Computed values

Sc3AuAl2, (110)-cut slab, around 10 Å in thickness | hybrid DFT (HSE06) | calculated band gap 0.0 eV
YbNiAl (#189), (10-10) surface, 11.4 Å thick film | HSEsol | calculated band gap 0.0 eV
Ru3Ir2Co (#164), (10-10) surface, 6.9 Å thick film | DFT (PBEsol) | calculated band gap 0.0 eV
MnCuGa (#187) | hybrid DFT (HSE06) | calculated band gap 0.0 eV
VSeSH (Pm) | r²SCAN+D3(BJ) | calculated band gap 1.0 eV
TiW2Mn (F-43m) | PBEsol+SOC | calculated band gap 0.0 eV
CoCuIn3 (#156), (11-20) surface, 6.6 Å thick film | DFT (r2SCAN) | calculated band gap 0.0 eV
TiNb4Ge3 (I4/mcm), (101) surface, 9.0 Å film | hybrid DFT (HSE06) | calculated band gap 0.0 eV
PbTe2 (#58), (001) surface, 9.5 Å thick film | HISS+SOC | calculated band gap 0.6 eV
HfAu5Zn4 (#123), (110) surface, 6.6 Å thick film | hybrid DFT (HSE06) | calculated band gap 0.0 eV
Hf2GaN (#194), (10-10) surface, 5.5 Å thick film | DFT (r2SCAN) | calculated band gap 0.0 eV
Tl4InI5, (010)-cut slab, t ≈ 10 Å, outermost In atoms replaced with Ag | hybrid DFT (HSE06) | calculated band gap 2.6 eV